Simulation summary

stannite-type Cu2CdSiTe4, (001) biaxial strain, ε = +1% / evGW@r²SCAN / calculated band gap E_g: 1.10 eV
TaMo2C3 (P-6m2) / r²SCAN / calculated band gap E_g: 0.00 eV
orthorhombic BiSbOSe2 (Cmc2_1, #36) / HSE06 / calculated band gap E_g: 0.91 eV
Mg2Pb2Se3Te (Cm) / B1WC / calculated band gap E_g: 1.70 eV
orthorhombic SrCaIr2Fe2Si4 (C222, #21) / PBEsol+DMFT / calculated band gap E_g: 0.00 eV
TaNO (I41md) / B3LYP / calculated band gap E_g: 2.54 eV; vs lab value: TaNO (P21/c): band gap = 2.5 eV (approximate value)
AlN (F-43m), +1.2% shear strain between [001] and [110] / M08-SO / calculated band gap E_g: 7.16 eV; vs lab value: unstrained AlN (zinc blende, F-43m): band gap = 5.34 eV (indirect)
rhombohedral FrInSe2 (R-3m, #166) / HISS / calculated band gap E_g: 2.06 eV